Calculated properties

formula & system & functional & M$_{tot}$ per cell [μ_B] & maximum local spin moment [μ_B] \\
\hline
InGa$_{5}$TeSe$_{5}$ & neutral missing Ga atom (V$_{Ga}$) (site 4 of 5) in a sheet, 36-atom cell & DFT (r2SCAN) & 1 & 0.170 \\